Computed values

DFT (LDA) predicts that Ni3In [Pm-3m] has a density of states within about 0.2 eV of the Fermi level of 1.074 states/eV per atom, a mean Fermi velocity of 2.286 10⁵ m/s, a spin polarisation near the Fermi level of -41.70 % and a largest spin moment on one atom of 0.209 μB.

OFR2 gives NbSn [I4/mmm] a density of states within about 0.2 eV of the Fermi level of 0.712 states/eV per atom and a mean Fermi velocity of 3.438 10⁵ m/s.

DFT (LDA) predicts that Ta4SnC2S [No. 187] has a density of states within about 0.2 eV of the Fermi level of 0.388 states/eV per atom.

TASK predicts that FeCoAl [P3m1] has a density of states within about 0.2 eV of the Fermi level of 0.718 states/eV per atom, a spin polarisation near the Fermi level of -54.57 % and a largest spin moment on one atom of 2.813 μB.

GAM gives MnNb4 [No. 12] a density of states within about 0.2 eV of the Fermi level of 0.930 states/eV per atom.

v2-sregTM gives Ga4NP2Sb [No. 25] a density of states within about 0.2 eV of the Fermi level of 0.145 states/eV per atom.

DFT-PBEsol predicts that Cu6Si [No. 166] has a density of states within about 0.2 eV of the Fermi level of 0.287 states/eV per atom, an elastic constant C11 of 279.8 GPa, an elastic constant C12 of 131.6 GPa, an elastic constant C13 of 92.45 GPa, an elastic constant C33 of 314.3 GPa and an elastic constant C44 of 29.45 GPa.

vdW-DF-C09 predicts that Sr4AuZn3 [Pmm2] (-3% biaxial strain in the (001) plane, other dimensions held) has a density of states within about 0.2 eV of the Fermi level of 0.712 states/eV per atom and a mean in-plane stress, positive in tension of -3.068 GPa.